DFT results

Crystal  Symmetry  System  Method  Remark  E_vac − E_VBM [eV]
monoclinic copper germanate (CuGeO3)  C2/m  2D slab, 1 layer  HSE06+D3  not the ground state  8.18
thallium bismuth telluride Tl5BiTe4  -  film with its surfaces parallel to the (110) planes, about 9 Å thick (on the ordered crystal's own axes), with In for the outermost Tl  HSE12s  -  4.62
rhombohedral strontium indium tin oxide SrIn2SnO6(11-20)  R-3  5.5 Å film  r2SCAN+rVV10  -  6.47
orthorhombic H1 La2 Li1 O3(010)  Immm  9.3 Å film  N12-SX  -  4.12
silicon disulfide (SiS2)  -  film with its surfaces parallel to the (010) planes, about 12 Å thick, with Te for the outermost S  PBEsol  -  5.77
monoclinic Se2 Te1  C2/m  2D slab, 3 layers  r2SCAN+D3(BJ)  -  4.99
RhSbSe4  C2/m  sheet, 4 layers  HISS+SOC  -  6.14
orthorhombic ordered AgTe0.5S0.5(100)  Cmc21  8.9 Å film  r2SCAN  -  5.07
Mg2HgS3  Fdd2  (010) surface, 18.2 Å film  PBEsol+D3  -  6.24
monoclinic Pb4 S2 Se1 Te1(100)  C2/m  21.1 Å film  HSE06@PBE  -  5.36
rhombohedral beryllium cadmium zinc sulfide BeCd2ZnS4(11-20)  R3m  7.7 Å film  PBEsol  -  6.11
Sb2S2Te  R-3m  sheet, 3 layers  rMS-RPBEl  -  5.67
Ba3IrO6  C2/m  (010) surface, 6.0 Å film  HSE06  not the ground state  4.40
rhombohedral Br1 Sb1 Sr2(11-20)  R-3m  11.9 Å film  LDA  -  3.88
rhombohedral Mo1 S1 Se1  R3m  2D slab, 2 layers  HSE06+D3  doubtful  5.12
BaAuBiSe3  P21/m  (010) surface, 8.5 Å film  SCAN+rVV10  doubtful: the cells may differ in a second way, such as a distortion that only some of them made, so their differences needn't come from the stated change  5.82
tetragonal As4 Hg2 Si1 Sn1(100)  I-4  15.0 Å film  PBEsol  -  4.72
orthorhombic Al2 As1 In1 Sb2(010)  Imm2  12.9 Å film  HSE06  -  5.30
trigonal indium gold antimonide InAuSb2(11-20)  P3m1  6.4 Å film  PBEsol+D3(BJ)  -  4.54
orthorhombic Cd1 S3 Te2 Zn4(010)  Imm2  6.1 Å film  r2SCAN  -  4.99
Ga5AlN3Sb3  Cm  (010) surface, 16.7 Å film  rev-vdW-DF2  -  4.82
monoclinic calcium chromium niobium oxide Ca2CrNbO6(010)  P21/c  8.2 Å film  HSE12  not the ground state  6.42
trigonal Al3 As2 In1 Sb2(11-20)  P3m1  8.5 Å film  MS-B86bl  -  4.95
germanium monoxide (GeO)  -  2D slab  HSE06  -  6.26